Calculated properties

the study of a defect (r2SCAN+rVV10, against HSE06's band edges, with one trapped carrier's self-interaction removed) gives a substitutional Th impurity at the Bi site (Th<sub>Bi</sub>) in bismuth disulfide (C2/m) a defect formation energy E<sub>f</sub> (E<sub>F</sub> at midgap, most favorable chemical potentials) of 0.78 eV.